Compound, Symmetry, Method, Result
ZnTiHf4, "P4/mmm, no. 123", r²SCAN, hafnium 5d density of states at the Fermi energy per eV per hafnium atom 0.74; titanium 3d density of states at the Fermi energy per eV per titanium atom 0.97; zinc 3d density of states at the Fermi energy per eV per zinc atom 0.013
Ni16GeP5, "P-1, no. 2", r²SCAN, number of electrons in occupied 3d states per Ni atom 8.9; EF-referenced center of mass of the occupied Ni 3d partial DOS -2.20 eV; number of electrons in occupied 4s states per Ge atom 1.4; EF-referenced center of mass of the occupied Ge 4s partial DOS -10.47 eV; number of electrons in occupied 4p states per Ge atom 3.3; EF-referenced center of mass of the occupied Ge 4p partial DOS -4.93 eV
Y3ThP4, Cmmm, r²SCAN, lightness in the CIE L*a*b* color space 64; colour parameter a* 0.00; colour coordinate b* -2; colour coordinate C* (CIELAB) 2
Ta3Te2, "I4/mmm, no. 139", r2SCAN+rVV10, volume-specific absorption cross-section σ_abs/V of a small sphere in H₂O (400–700 nm) 13 μm²/μm³; volume-specific absorption cross-section σ_abs/V of a small sphere in H₂O (700–1350 nm) 4.9 μm²/μm³
HAsO3, P21/c, r2SCAN+rVV10, shortest H–O distance 0.99 angstrom; shortest As–O distance 1.71 angstrom
Rh9FeSc2, "P4/mmm, no. 123", r²SCAN, ΔHf -0.46 eV per atom
Pd3Ca2Si2, "C2/m, no. 12", r²SCAN, lightness in the CIE L*a*b* color space 74; colour parameter a* 5; colour coordinate b* 7; colour coordinate C* (CIELAB) 8
Ni21Al2B6, Fm-3m, r²SCAN, "volume dependence of the magnetic moment, ∂ln m/∂ln V 3.25; incompressibility K 241 GPa"
Sr2Fe2O5, Pbcm, r2SCAN+U shifted to the HSE06 gap, optical absorption edge at 1 μm⁻¹ (direct transitions only) 3.59 eV; calculated excess of the optical onset over the energy gap 0.33 eV; optical absorption edge at 10 μm⁻¹ (direct transitions only) 4.10 eV; direct absorption coefficient at 589 nm 0.00 per μm; theoretical maximum power conversion efficiency of a 0.5 μm thick solar cell from direct absorption 1.1 %
Pr2CeCs2Se6, "C2/m, no. 12", r2SCAN+rVV10, ΔHf -1.96 eV per atom
FeLi3O2F2, "P2/c, no. 13", r2SCAN+U shifted to the HSE06 gap, optical absorption edge at 1 μm⁻¹ (direct transitions only) 3.69 eV; calculated excess of the optical onset over the energy gap 0.08 eV; optical absorption edge at 10 μm⁻¹ (direct transitions only) 4.50 eV; direct absorption coefficient at 589 nm 0.00 per μm; theoretical maximum power conversion efficiency of a 0.5 μm thick solar cell from direct absorption 0.4 %
Al2PdNi9, "P4/mmm, no. 123", r²SCAN, volume per atom 11.2 Å³/atom
Mg30ZnCoO32, P4/mmm, r2SCAN+U shifted to the HSE06 gap, optical absorption edge at 1 μm⁻¹ (direct transitions only) 6.40 eV; calculated excess of the optical onset over the energy gap 1.69 eV; optical absorption edge at 10 μm⁻¹ (direct transitions only) 6.65 eV; direct absorption coefficient at 589 nm 0.00 per μm; theoretical maximum power conversion efficiency of a 0.5 μm thick solar cell from direct absorption 0.0 %
ZnRh3Fe2, "P4/mmm, no. 123", r²SCAN, lightness in the CIE L*a*b* color space 82; colour parameter a* -1; colour coordinate b* 1; colour coordinate C* (CIELAB) 1
Au2FeZr6, "P-62m, no. 189", r²SCAN, bare conduction-electron plasma energy Ep 3.24 eV; minimum unscreened plasma energy over polarizations 2.44 eV; lowest plasmon frequency 14.96 eV; −Re(ε)/Im(ε) at a wavelength of 633 nm 0.14; αs (opaque sample) 38 %; luminous transmittance of a 10 nm thick film 24 %
FeCrV2, "P4/mmm, no. 123", r²SCAN, interband part of Im ε(ω) at a photon energy of 0.5 eV 35; interband part of Im ε(ω) at a photon energy of 0.75 eV 34; interband part of Im ε(ω) at a photon energy of 1 eV 36; interband part of Im ε(ω) at a photon energy of 1.25 eV 29; interband part of Im ε(ω) at a photon energy of 1.5 eV 28; interband part of Im ε(ω) at a photon energy of 2 eV 25
TbMn2O5, Pbam, r2SCAN+U, bulk modulus divided by modulus of rigidity 1.96; longitudinal sound velocity 6.75 km s⁻¹; S-wave velocity VS 3.72 km s⁻¹; Debye sound velocity vD 4.14 km s⁻¹; characteristic Debye temperature Θ 554 K; minimum lattice contribution to the thermal conductivity 1.6 W/(m K)
In2Na2SeS3, "C2, no. 5", r2SCAN+rVV10 shifted to the HSE06 gap, RI (long-wavelength limit) 2.14; optical permittivity ε_opt 4.59; index of refraction n for 589 nm light 2.26; optical birefringence (λ → ∞) 0.082; birefringence value (Δn) at λ = 589 nm 0.078; V-number 12
KRb2Cs3I6, "C2/m, no. 12", r2SCAN+rVV10, shortest K–I distance 3.56 angstrom; shortest Rb–I distance 3.64 angstrom; shortest Cs–I distance 3.79 angstrom
RhAuIn2, P4/mmm, r²SCAN, bandgap calculated with spin–orbit coupling (SOC) 0.00 eV
Cs6AtBr5, "C2/m, no. 12", r2SCAN+rVV10, effective mass of electrons 0.37 m₀
Mg2SiSe4, "Pnma, no. 62", r²SCAN, Bader partial charge averaged over Mg sites 1.68 e; Bader partial charge averaged over Si sites 2.24 e; Bader partial charge averaged over Se sites -1.40 e
PtRbTeO6, "P312, no. 149", r²SCAN, EFG Vzz (Rb) -6.99 ×10²¹ V/m²; rubidium electric field gradient (EFG) asymmetry parameter 0.11; unsigned quadrupole coupling constant (QCC) of Rb 22.6 MHz; highest zero-field quadrupole resonance frequency of the Rb nuclei 11.3 MHz; EFG Vzz (Te) 10.8 ×10²¹ V/m²; tellurium electric field gradient (EFG) asymmetry parameter 0.22
Rh3Ru3V2, "Pmmm, no. 47", r²SCAN, Bader partial charge averaged over V sites 1.24 e; Bader partial charge averaged over Ru sites -0.30 e; Bader partial charge averaged over Rh sites -0.53 e
Ir6RuMn, "P-6m2, no. 187", r²SCAN, calculated bandgap 0.00 eV
Ca2BiTaO6, P21/m, r²SCAN, electron effective mass in a direction tilted 8 degrees from the c axis 0.61 m₀; effective electron mass at 8° to the a* axis 0.73 m₀; effective electron mass in the b direction 1.2 m₀
AuK2P, "Cmcm, no. 63", r²SCAN, r2SCAN band gap without spin-orbit coupling 1.13 eV
RbAg2IrBr8, P-1, r2SCAN+rVV10, ΔHf -0.60 eV per atom
CoFe5, "Cmmm, no. 65", r²SCAN, EFG Vzz (Co) 0.92 ×10²¹ V/m²; cobalt electric field gradient (EFG) asymmetry parameter 0.27; unsigned quadrupole coupling constant (QCC) of Co 9.29 MHz; highest zero-field quadrupole resonance frequency of the Co nuclei 1.98 MHz
ZnCuPtMn, "F-43m, no. 216", r²SCAN, plasma frequency 5.14 eV; rms Fermi velocity ⟨v_F²⟩^(1/2) 6.65 ×10⁵ m/s; product of resistivity and mean free path 12.7 ×10⁻¹⁶ Ω m²
Cs2Mg3S4, Ibam, r2SCAN+rVV10, density of states effective mass for electrons 0.50 m₀; CB effective density of states at 300 K 8.7e+18 per cm³; energy separation to the next conduction band 0.39 eV; hole mass 2.8 m₀; density of states effective mass of holes 3.8 m₀; 300 K effective density of valence-band states NV 1.8e+20 per cm³
MnNbVO6, P21/m, r2SCAN+U, density of states effective mass for electrons 16 m₀; CB effective density of states at 300 K 1.5e+21 per cm³; energy separation to the next conduction band of the same spin 0.00 eV; hole mass 18 m₀; density of states effective mass of holes 16 m₀; 300 K effective density of valence-band states NV 1.6e+21 per cm³